## TiCoAl₂ (Cmcm, orthorhombic)
r2SCAN results
real part of the relative permittivity at 633 nm: 0.84
imaginary part of the dielectric function at 633 nm: 19

## Mn4GaSiC2 (P-6m2)
r2SCAN results
magnetic moment: 0.00 μB per atom

## MgCo₆Ge₆ (Immm, orthorhombic)
r2SCAN results
Co 3d electron count per atom (filled states): 8.0
mean energy of the filled cobalt 3d states measured from the Fermi level: -1.80 eV
Ge 4s electron count per atom (filled states): 1.5
mean energy of the filled germanium 4s states measured from the Fermi level: -9.29 eV
Ge 4p electron count per atom (filled states): 3.0
mean energy of the filled germanium 4p states measured from the Fermi level: -4.25 eV

## Zn₃FeCr₈S₁₆ (R3m, rhombohedral)
r2SCAN shifted to the HSE06 gap results
computed absorption onset relative to the band gap: 0.13 eV
photon energy at which the direct absorption coefficient reaches 10 μm⁻¹: 2.19 eV
direct absorption coefficient at 589 nm: 4.7 per μm
ideal solar cell efficiency η (thickness L = 0.5 μm, direct absorption): 19.3 %